Simulation summary

compound & system & method & remark & result \\
\hline
SiHMe3 adsorbed on hydroxylated bixbyite In2O3(111), with 3.4 bridging OH per nm² & coverage 0.56 per nm², intact & r2SCAN+rVV10 & at best metastable, as a reacted form is lower in r2SCAN+rVV10 & deformation energy of the substrate 0.05 eV; molecular deformation energy on adsorption 0.03 eV; adsorbate-slab interaction energy, excluding deformation energies -0.78 eV; nonlocal vdW term of the adsorption energy -0.39 eV \\
trisilylamine adsorbed on bare AlN(10-10) & coverage 1.08 per nm², intact & r2SCAN+rVV10 & at best metastable, as a reacted form is lower in r2SCAN+rVV10 & deformation energy of the substrate 0.07 eV; molecular deformation energy on adsorption 0.20 eV; adsorbate-slab interaction energy, excluding deformation energies -1.55 eV; nonlocal vdW term of the adsorption energy -0.43 eV \\
H2O2 on unpassivated, bare Pd(111) & coverage 0.95 per nm², intact & r2SCAN+rVV10 & at best metastable, as a reacted form is lower in r2SCAN+rVV10 & deformation energy of the substrate 0.01 eV; molecular deformation energy on adsorption 0.02 eV; adsorbate-slab interaction energy, excluding deformation energies -0.67 eV; nonlocal vdW term of the adsorption energy -0.19 eV; change in zero-point energy upon adsorption 0.01 eV; highest normal-mode wavenumber of the adsorbate in the harmonic approximation 3657 cm^-1 \\
PH3 on GaN(10-10) with every surface Ga bonded to one F and every surface N bonded to one H & coverage 1.01 per nm², intact & r2SCAN+rVV10 & - & deformation energy of the substrate 0.02 eV; molecular deformation energy on adsorption 0.01 eV; adsorbate-slab interaction energy, excluding deformation energies -0.47 eV; nonlocal vdW term of the adsorption energy -0.15 eV; change in zero-point energy upon adsorption 0.04 eV; highest normal-mode wavenumber of the adsorbate in the harmonic approximation 2445 cm^-1 \\